Calculated properties

We ran rev-vdW-DF2 on CH3CCHC(CH2)O adsorbed on Sc/Si-terminated ScSi(010) (axes c < a < b) and found that its smallest bond length between C of the adsorbate and Sc of the surface is 2.38 Å, its smallest bond length between O of the adsorbate and Sc of the surface is 2.00 Å, its largest C-C bond length inside the adsorbate is 1.52 Å and its intramolecular C–O bond length of the adsorbed species is 1.32 Å.